First-principles data

- a-HfO2 with an OH site density of 6.7 sites/nm², reaction [C6H4FN]H* + Hf(NMe2)4 → [C6H4FN]Hf(NMe2)3* + HNMe2 (Hf(NMe2)4 = tetrakis(dimethylamido)hafnium) at a full inhibitor layer of FC6H4NH2 (bound by FC6H4NH2 + OH* → C6H5NF* + H2O; 3.3 per nm²), less one molecule per cell,, at a gas pressure of 10 Pa, in a 1.19 nm² simulation cell: transition-state theory on r2SCAN+rVV10 (remark: not checked against measurements; one patch of a glass that a learned potential made; other bonds change too; with estimated vibrations) log10 of the net rate per site in s⁻¹, ignoring competing reactions (150 °C) -2.7, log10 of the net rate per site in s⁻¹, ignoring competing reactions (250 °C) -3.3, log10 of the net rate per site in s⁻¹, ignoring competing reactions (350 °C) -3.7
- Ru(0001), with a full layer of H in fcc hollows, reaction Hf(NMe2)4 → Hf(NMe2)3* + NMe2* (Hf(NMe2)4 = tetrakis(dimethylamido)hafnium), 1.01 nm² cell, gas at 10 Pa: transition-state theory on r2SCAN+rVV10 (remark: this method missed its lab check on sticking probabilities; a structure isn't fully relaxed; another reaction may be faster; crowded by its periodic images; from a constrained structure, not a true saddle; the product can fall back, so it assumes a further step that takes 1 s; with estimated vibrations) log10 of the net rate per site in s⁻¹, ignoring competing reactions (150 °C) -11.4, log10 of the net rate per site in s⁻¹, ignoring competing reactions (250 °C) -12.4, log10 of the net rate per site in s⁻¹, ignoring competing reactions (350 °C) -13.1, log10 of the net rate per site in s⁻¹, ignoring competing reactions (450 °C) -13.6
- amorphous SiO2 with 4.1 OH per nm², reaction O-H* + Mo(MeCp)(CO)2(NO) → O-Mo(CO)2(NO)* + MeCpH (Mo(MeCp)(CO)2(NO) = dicarbonyl(methylcyclopentadienyl)(nitrosyl)molybdenum) at a full inhibitor layer of acetic acid (bound by AcOH + OH* → C2H3O2* + H2O; 3.4 per nm²), 1.45 nm² cell, gas at 10 Pa: transition-state theory on r2SCAN+rVV10 (remark: not checked against measurements; one patch of a glass that a learned potential made; the slab has a lower form; with estimated vibrations) log10 of the net rate per site in s⁻¹, ignoring competing reactions (150 °C) -22.0, log10 of the net rate per site in s⁻¹, ignoring competing reactions (250 °C) -18.0, log10 of the net rate per site in s⁻¹, ignoring competing reactions (350 °C) -15.3
- bare W(110) slab, reaction C6H5* + H2 → C6H6 + H* at a full inhibitor layer of C6H6 (bound by C6H6 → C6H5* + ½ H2; 2.7 per nm²), at a gas pressure of 10 Pa, in a 1.48 nm² simulation cell: transition-state theory on optB88-vdW//r2SCAN+rVV10 (remark: r2SCAN+rVV10 missed its lab check on layers' densities and losses; a lower path may exist; the loss may only thin the layer; the saddle may be that of another motion) log10 of the net rate per site in s⁻¹, ignoring competing reactions (150 °C) -7.4, log10 of the net rate per site in s⁻¹, ignoring competing reactions (250 °C) -4.6, log10 of the net rate per site in s⁻¹, ignoring competing reactions (350 °C) -2.8, log10 of the net rate per site in s⁻¹, ignoring competing reactions (450 °C) -1.6
- TiN(111), with a full layer of O in the places of the next N, and H on one O in three, carrying the product of O-H* + CoCp(CO)2 → O-Co(CO)2* + CpH, reaction Co(CO)2* + H2 → Co(CO)(H2)* + CO, at a gas pressure of 10 Pa, in a 0.93 nm² simulation cell: transition-state theory on rev-vdW-DF2//r2SCAN+rVV10 (remark: not checked against measurements; includes a rearrangement of the surface; the precursor's own reaction is doubtful) log10 of the net rate per site in s⁻¹, ignoring competing reactions (150 °C) -8.2, log10 of the net rate per site in s⁻¹, ignoring competing reactions (250 °C) -6.1, log10 of the net rate per site in s⁻¹, ignoring competing reactions (350 °C) -4.7, log10 of the net rate per site in s⁻¹, ignoring competing reactions (450 °C) -3.6